DFT results

Within BEEF-vdW on rev-vdW-DF2 geometries, an ordered monolayer of the amine C4H11N (R-NH2 → RNH2*, R = butyl) on (111) face of bare copper (5.21 molecules/nm², 2 per cell) (remark: this kind of calculation missed its lab check; such changes were mostly too negative; not every molecule is bonded to the surface) is found to have a work function change upon coating of -2.00 eV.